First-principles data

compound; system; functional; remark; result
step CH3CH2OH* → CH2CH2OH* + H* on hfac-precovered Ru(0001) (1.3 hfac/nm²); 1.59 nm² cell, hfac: hexafluoroacetylacetonate; harmonic transition-state theory on RPBE//rev-vdW-DF2; any barrier to entering the layer is left out; log10 of the probability of reaction per impinging gas molecule at 300 °C, provided the layer does not block it -9.7
Si3H8* → SiH3SiHSiH3* + H* on the Si-terminated CoSi2(111) surface with 1.3 iPr-amd/nm² preadsorbed; 1.49 nm² cell, iPr-amd: N,N'-diisopropylacetamidinate; harmonic transition-state theory on RPBE//rev-vdW-DF2; -; log10 of the probability of reaction per impinging gas molecule at 300 °C, provided the layer does not block it -24.5
reaction MoHCp(CO)3* → MoCp(CO)3* + H* on Mo(110) precovered with 9.1 CO per nm²; periodic surface cell of 1.75 square nanometres; harmonic transition-state theory on RPBE//rev-vdW-DF2; "any barrier to entering the layer is left out; may be too fast, as any rise to the separated fragments isn't counted"; log10 of the probability of reaction per impinging gas molecule at 300 °C, provided the layer does not block it -3.5
HI* → H* + I* on Si-terminated TaSi2(10-12) with 6.5 I/nm² preadsorbed; periodic surface cell of 1.53 square nanometres; harmonic transition-state theory on optB88-vdW//rev-vdW-DF2; "the same calculation in rev-vdW-DF2 missed its lab check on clean surfaces' barriers; the barrier may be too high, as the path starts above the reactants' lowest state; the layer rearranges into a higher form than its reference, and a lower one may exist; the search may have missed a lower arrangement of the layer"; log10 of the probability of reaction per impinging gas molecule at 300 °C, provided the layer does not block it -9.3
the reaction (CH3)2NNH2* → N(CH3)2* + NH2* on Rh(111) precovered with 2.5 Me-amd per nm²; 1.57 nm² cell, Me-amd: N,N'-dimethylacetamidinate; harmonic transition-state theory on r2SCAN+rVV10//rev-vdW-DF2; "the same calculation in rev-vdW-DF2 missed its lab check on clean surfaces' barriers; any barrier to entering the layer is left out; the slab's lower magnetic state isn't used; may be too fast, as any rise to the separated fragments isn't counted"; log10 of the probability of reaction per impinging gas molecule at 300 °C, provided the layer does not block it 0.0
the reaction AlCl3* → AlCl2* + Cl* on Al/Ni-terminated NiAl(110) precovered with 3.0 (EtCp) per nm²; 1.64 nm² cell; harmonic transition-state theory on optB88-vdW//rev-vdW-DF2; "the same calculation in rev-vdW-DF2 missed its lab check on clean surfaces' barriers; any barrier to entering the layer is left out; may be too fast, as any rise to the separated fragments isn't counted"; log10 of the probability of reaction per impinging gas molecule at 300 °C, provided the layer does not block it 0.0
Ir(CH2CHCH2)(CO)3* → Ir(CH2CHCH)(CO)3* + H* on Ir(211) already carrying 7.7 × 10¹⁴ NH/cm²; periodic surface cell of 1.82 square nanometres; harmonic transition-state theory on rev-vdW-DF2; "this method missed its lab check on clean surfaces' barriers; the barrier may be far too high, as the path may not begin at the reactant's lowest pose; the barrier may be far too high, as the top wasn't joined to the reactant; no saddle, as the path falls straight to the products; may be too fast, as any rise to the separated fragments isn't counted; further bonds break past the saddle"; log10 of the probability of reaction per impinging gas molecule at 300 °C, provided the layer does not block it 0.0
the reaction Pt(CH3)2(CO)2* → Pt(CH2)(CH3)(CO)2* + H* on Si-terminated PtSi(011) (axes b < a < c) precovered with 5.7 Cl per nm²; 1.58 nm² cell; harmonic transition-state theory on RPBE//rev-vdW-DF2; "the surface itself rearranges; may be too fast, as any rise to the separated fragments isn't counted"; log10 of the probability of reaction per impinging gas molecule at 300 °C, provided the layer does not block it -29.2
SiH4* dissociation into SiH3* and H* on the Si-terminated (112) surface of tetragonal MoSi2 with 9.7 preadsorbed F atoms per nm²; periodic surface cell of 1.24 square nanometres; harmonic transition-state theory on r2SCAN+rVV10//rev-vdW-DF2; "the same calculation in rev-vdW-DF2 missed its lab check on clean surfaces' barriers; the barrier may be too high, as the path starts above the reactants' lowest state; the surface itself rearranges; the layer rearranges into a higher form than its reference, and a lower one may exist; may include a further rebuilding of the surface"; log10 of the probability of reaction per impinging gas molecule at 300 °C, provided the layer does not block it -8.8
H loss from SiH2Cl2* to form SiHCl2* and H* on the Si-terminated (112) facet of tetragonal-phase WSi2 already carrying 14.5 Si adatoms per nm²; periodic surface cell of 1.24 square nanometres; harmonic transition-state theory on RPBE//rev-vdW-DF2; "the surface itself rearranges; the layer rearranges into a lower form than its reference; the search may have missed a lower arrangement of the layer"; log10 of the reaction probability per gas-surface collision at 300 °C -8.1